Al3B5N5As3 (space group P3m1) / r2SCAN / density of states within about 0.4 eV of the Fermi level 0.073 states/eV per atom
La₅Cd₂Sn (space group I4/mcm, tetragonal) / HSE12s / density of states within about 0.4 eV of the Fermi level 1.050 states/eV per atom
Nb₂Mo₅W₅ (space group P2/c, monoclinic), +1% isotropic strain within the (001) plane / HISS / density of states within about 0.4 eV of the Fermi level 0.331 states/eV per atom / energy relative to the unstrained cell 5.842 meV/atom / mean in-plane stress, positive in tension 5.760 GPa
NbW₅Mo₂ (space group P4₂/mmc, tetragonal) / r2SCAN / density of states within about 0.4 eV of the Fermi level 0.425 states/eV per atom / energy relative to the I4/mmm order 1.563 meV/atom
AgAuGa₂Se₄ (space group Ama2, orthorhombic) / optPBE-vdW / density of states within about 0.4 eV of the Fermi level 0.201 states/eV per atom
MgAs₄S₈ (space group P1̄, triclinic) / LDA / density of states within about 0.4 eV of the Fermi level 0.303 states/eV per atom
Pb₃Ag₂Zn₂P₄ (space group P3̄m1, trigonal), constrained to the Ca₃Ag₂Zn₂P₄ lattice / r2SCAN / density of states within about 0.4 eV of the Fermi level 0.106 states/eV per atom
Hf₄GaS₈ (space group F4̄3m, cubic) / BLYP / density of states within about 0.4 eV of the Fermi level 0.357 states/eV per atom / shear modulus (Hill average) 18.32 GPa / Young's modulus (Hill average) 47.18 GPa / elastic constant C11 55.93 GPa / elastic constant C12 27.57 GPa / elastic constant C44 21.75 GPa
Cu3AsSeS3 (space group Amm2) / r2SCAN / density of states within about 0.4 eV of the Fermi level 0.226 states/eV per atom / energy relative to the Cm order 1.515 meV/atom
VNiBi (space group P6₃/mmc, hexagonal) / HSE06 (remark: not the ground state) / density of states within about 0.4 eV of the Fermi level 0.398 states/eV per atom / spin polarisation near the Fermi level 10.17 % / largest spin moment on one atom 2.561 μB
Sn₆Ge₅Si (space group P3m1, trigonal), -2.4% isotropic strain within the (0001) plane / PBEsol / density of states within about 0.4 eV of the Fermi level 0.224 states/eV per atom / mean in-plane stress, positive in tension -2.482 GPa
FeAg₁₂In₃ (space group P4/mmm, tetragonal) / HSE06 / density of states within about 0.4 eV of the Fermi level 0.283 states/eV per atom / spin polarisation near the Fermi level -8.39 % / largest spin moment on one atom 3.211 μB
MnBPb (space group P21/m), spins 90° spiral / r2SCAN / density of states within about 0.4 eV of the Fermi level 0.583 states/eV per atom / largest spin moment on one atom 3.522 μB
Si₇C₆Ge (space group R3m, rhombohedral), external pressure of 2 GPa / GFN1-xTB (tight binding) / density of states within about 0.4 eV of the Fermi level 0.228 states/eV per atom
TaPt3 (space group Pmmn) / OFR2 / density of states within about 0.4 eV of the Fermi level 0.527 states/eV per atom
RhNiPt2Al4 (space group Imm2), -1.6% uniaxial strain along [010] / r2SCAN / density of states within about 0.4 eV of the Fermi level 0.406 states/eV per atom